Calculated properties

Q: What does HSE06 give for the Ta$_{\mathrm{Al}}$ defect in zinc-blende aluminum monophosphide (F$\bar{4}$3m) (charge +2) (remark: from a small supercell, whose images affect the defect strongly)?
A: The distance from Ta to P (the 4 nearest P) is 2.39 Å and the stretching force constant between Ta and P (the 4 nearest P) is 11.3 eV/Å².